DFT results

Crystal & System & Functional & Remark & (0/-1) level's depth below the conduction band minimum [eV] & (-1/-2) level's depth below the conduction band minimum [eV] & (0/-1) level relative to the valence band maximum [eV] & (-1/-2) level relative to the valence band maximum [eV] \\
\hline
O interstitial defect in a low-density amorphous InGaZnO$_{4}$ network (5.24 g cm⁻³) & at a site where it rests at charge 0 as a peroxide ion, with O bonded to Ga at 1.93 Å, In at 2.14 Å, and O bonded to In at 2.24 Å, Zn at 2.31 Å, In at 2.31 Å & r2SCAN meta-GGA & a learned potential made the glass; not checked against measurements, and a related check on crystals missed; a single hole may be bound too weakly; one site in one model & 0.55 & 0.71 & 0.72 & 0.56 \\